rev-vdW-DF2 run on AlCl3 adsorbed on the clean TiC(100) surface, non-dissociative adsorption, θ = 0.82 nm⁻² finished: minimum Al-C distance between adsorbate Al and surface C = 2.01 angstrom